ordered Hf0.25Ti0.75 [#44] | WC (remark: doubtful: it includes the strain energy of another functional's geometry) | enthalpy of mixing ΔH_mix with respect to pure P63/mmc hafnium and P63/mmc titanium 35.26 meV per atom
ordered Hf0.75Ti0.25 [#44] | DFT (PBE) (remark: doubtful: it includes the strain energy of another functional's geometry) | enthalpy of mixing ΔH_mix with respect to pure P63/mmc hafnium and P63/mmc titanium 29.41 meV per atom